Computed values

Compound, Method, Remark, Result
lone Au adatom on 3% biaxially compressed Cu(100), transition-state theory on RPBE with r2SCAN+rVV10's prefactor, not checked against measurements, rate per path of hopping in the easiest direction (25 °C) 150000 s⁻¹; rate per path of hopping in the easiest direction (100 °C) 4.1e+06 s⁻¹; rate per path of hopping in the easiest direction (250 °C) 1.7e+08 s⁻¹; rate per path of hopping in the easiest direction (400 °C) 1.4e+09 s⁻¹
Re/Rh(100) (single adatom), transition-state theory on RPBE with r2SCAN+rVV10's prefactor, "the same calculation in r2SCAN+rVV10 missed its lab check on barriers; the adatom is metastable, as it's lower once it enters or rearranges the surface", rate per path of hopping in the easiest direction (25 °C) 6.4e-14 s⁻¹; rate per path of hopping in the easiest direction (100 °C) 9.2e-09 s⁻¹; rate per path of hopping in the easiest direction (250 °C) 0.0070 s⁻¹; rate per path of hopping in the easiest direction (400 °C) 13 s⁻¹
Na/Al(100) (single adatom), transition-state theory on RPBE with r2SCAN+rVV10's prefactor, the same calculation in r2SCAN+rVV10 missed its lab check on barriers, rate per path of hopping in the easiest direction (25 °C) 1.3e+10 s⁻¹; rate per path of hopping in the easiest direction (100 °C) 3.7e+10 s⁻¹